Simulation summary

CaPd2Al [Pmmn] / DFT-r2SCAN / avg. Bader charge (Ca): 1.43 e / avg. Bader charge (Pd): -1.49 e / avg. Bader charge (Al): 1.56 e
Cu3Se2O6Cl2 [C2/m] / r²SCAN+U+rVV10 / avg. Bader charge (Cu): 1.24 e / avg. Bader charge (Se): 2.07 e / avg. Bader charge (Cl): -0.62 e / avg. Bader charge (O): -1.10 e
Al4Cu3Fe [P4/mmm] / DFT-r2SCAN / avg. Bader charge (Fe): -2.33 e / avg. Bader charge (Cu): -1.37 e / avg. Bader charge (Al): 1.61 e
NbTi2Y [P4/mmm] / DFT-r2SCAN / avg. Bader charge (Y): 1.03 e / avg. Bader charge (Ti): 0.07 e / avg. Bader charge (Nb): -1.17 e
AlZnCu [Imm2] / DFT-r2SCAN / avg. Bader charge (Cu): -0.78 e / avg. Bader charge (Zn): -0.44 e / avg. Bader charge (Al): 1.22 e
SnGaS2 [I4/mcm] / DFT-r2SCAN / avg. Bader charge (Ga): 1.28 e / avg. Bader charge (Sn): 0.63 e / avg. Bader charge (S): -0.95 e
LaNiPN [P4/nmm] / DFT-r2SCAN / avg. Bader charge (La): 1.75 e / avg. Bader charge (Ni): -0.01 e / avg. Bader charge (P): 0.20 e / avg. Bader charge (N): -1.94 e
PtRh2Fe [P4/mmm] / DFT-r2SCAN / avg. Bader charge (Fe): 0.88 e / avg. Bader charge (Rh): -0.14 e / avg. Bader charge (Pt): -0.60 e
CuPt2Co [R-3m] / DFT-r2SCAN / avg. Bader charge (Co): 0.50 e / avg. Bader charge (Pt): -0.40 e / avg. Bader charge (Cu): 0.29 e
Al3ZnAg4La2 [P-4m2] / DFT-r2SCAN / avg. Bader charge (La): 1.54 e / avg. Bader charge (Ag): -1.45 e / avg. Bader charge (Zn): -0.02 e / avg. Bader charge (Al): 0.91 e
InNb2C [R-3m] / DFT-r2SCAN / avg. Bader charge (Nb): 1.23 e / avg. Bader charge (In): -0.56 e / avg. Bader charge (C): -1.89 e
C26H34N2O4S4 [P-1] / r²SCAN+rVV10 / avg. Bader charge (C): 0.14 e / avg. Bader charge (H): 0.04 e / avg. Bader charge (O): -1.19 e / avg. Bader charge (N): -0.59 e / avg. Bader charge (S): 0.21 e